DFT results

| Compound | Space group | Case | Theory | Result |
|---|---|---|---|---|
| Cs2InGaTe4 | C2/c, monoclinic | temperature: 300 | r2SCAN+rVV10 | lattice thermal conductivity κL in the c direction at 300 K from the phonon BTE with the r2SCAN functional 0.19 W/(m·K) |
| (101) Fe2CoNi5 surface | I4/mmm, tetragonal | - | r2SCAN | E_surf 2.34 J/m^2 |